DFT results

Calculations on the band of the Si-O stretch of OH bonded to Si (one mode per cell) at the reacting site after the step O-HfCl3* + H2S → O-HfCl2(SH)* + HCl (earlier: HfCl4 binds at O-H and loses Cl as HCl) on α-cristobalite SiO2(101) with 4.9 single silanols per nm² (1.6 nm² cell) with r²SCAN+rVV10 (remark: not checked against measurements; the product may have lower forms) yield an infrared intensity (per cell, field normal to the surface) of 53 km/mol.